{"formula": "rhombohedral Y-Pd-Al compound YPd₂Al", "sg": "R-3m", "xc": "DFT-r2SCAN", "mean atomic volume [A^3/atom]": 18.8}
{"formula": "hexagonal yttrium vanadium tin germanide (YV₆Sn₂Ge₄)", "sg": "P6/mmm", "xc": "DFT-r2SCAN", "C11 [GPa]": 284, "C12 [GPa]": 74.3, "C13 [GPa]": 70.0, "C33 [GPa]": 335, "C44 [GPa]": 89.6}
{"formula": "rhombohedral ordered Mg₀.₅Zn₀.₅Se", "sg": "R3m", "xc": "r²SCAN+rVV10", "n-type DOS effective mass [mₑ]": 0.16, "N_c at 300 K [cm⁻³]": 1.6e+18, "energy separation to the next conduction band [eV]": 1.95, "effective mass (holes) [mₑ]": 0.86, "hole DOS mass m_dh [mₑ]": 2.2, "N_V (300 K) [cm⁻³]": 8e+19}
{"formula": "monoclinic ThSe₂Cl₂", "sg": "C2/m", "xc": "r²SCAN+rVV10", "calculated direct band gap with SOC [eV]": 1.37}
{"formula": "orthorhombic sodium rhodium hydride (Na₂RhH₅)", "sg": "Pnma", "xc": "DFT-HSE06", "calculated band gap [eV]": 3.97}
{"formula": "hexagonal niobium telluride (Nb₃Te₄)", "sg": "P6₃/m", "xc": "DFT-HSE06", "calculated band gap [eV]": 0.00, "experimental value": "band gap = 0 eV (Nb3Te4 type, a metal, no gap)"}
{"formula": "hexagonal La-Mg compound LaMg₇", "sg": "P-6m2", "xc": "DFT-r2SCAN", "density of states at the Fermi level [per eV per atom]": 0.67}
{"formula": "colquiriite-type LiCaCrF₆", "xc": "r²SCAN+U", "average Bader volume of Li [Å3]": 2.9, "average Bader volume of Ca [Å3]": 12.0, "average Bader volume of Cr [Å3]": 7.4, "average Bader volume of F [Å3]": 14.6}
{"formula": "monoclinic Mg-Zn-Al compound Mg₂ZnAl", "sg": "Cm", "xc": "DFT-r2SCAN", "formation energy [eV/atom]": 0.01}
{"formula": "orthorhombic Mg-Pd-Au compound Mg₈PdAu₂", "sg": "Immm", "xc": "DFT-r2SCAN", "unscreened free-electron (Drude) plasma energy [eV]": 6.03, "smallest principal Drude plasma energy ħω_p [eV]": 5.47, "lowest plasmon energy [eV]": 11.14, "plasmonic quality factor −ε_1/ε_2 at 633 nm": 0.49, "solar absorptivity of the opaque material [%]": 26, "fraction of daylight transmitted by a 10-nm-thick film [%]": 25}
{"formula": "tetragonal Zr-Co-Al compound Zr₂Co₂Al", "sg": "P4/mbm", "xc": "DFT-r2SCAN", "average interband contribution to Im(ε) in the 800–2500 nm range": 42}
{"formula": "ScRh5Zn4", "sg": "P4/mmm", "xc": "DFT-r2SCAN", "ρλ along the worst axis [×10⁻¹⁶ Ω m²]": 13.8}